* ZrRh2Pt (100) surface (space group P4/mmm), terminated by a half layer of RhPt over ZrRh: r2SCAN specific surface energy 2.6 J/m²
* ZnNi2O4 (110) surface (space group I41/a), terminated by a half layer of Zn over O: r2SCAN specific surface energy 1.2 J/m²